AgSbS2 in Pnma by rev-vdW-DF2 -> calculated band gap 1.23 eV; vs expt.: AgSbS2 (phase not stated): band gap 1.73 eV
WSe3O12 in C2, -1% uniaxial strain along [001] by HSE06 hybrid DFT -> calculated band gap 1.69 eV